First-principles data

H-decorated V_N near the interface between SiO<sub>2</sub> and GaN(1-100), 0.5 Å into the GaN from interface 1 by HSE06 (remark: one site in one model; one charge is only metastable; the passivant doesn't stay bonded at the defect; this method missed its lab check) -> E<sub>t</sub> − E<sub>v</sub> (0/-1), GaN 3.29 eV